Calculated properties

r2SCAN meta-GGA run on GaAl2(PO4)3 (space group C2) finished: E_f = -2.68 eV per atom